{"compound": "CsYSeO3Cl2", "space_group": "P2_1/c, No. 14", "method": "r2SCAN+rVV10", "mean Bader charge on cesium atoms [e]": 0.88, "mean Bader charge on yttrium atoms [e]": 2.28, "mean Bader charge on selenium atoms [e]": 2.10, "mean Bader charge on chlorine atoms [e]": -0.80, "mean Bader charge on oxygen atoms [e]": -1.22}
{"compound": "PuBaCl6", "space_group": "R-3, No. 148", "method": "r2SCAN+U", "mean Bader charge on barium atoms [e]": 1.67, "mean Bader charge on plutonium atoms [e]": 2.32, "mean Bader charge on chlorine atoms [e]": -0.66}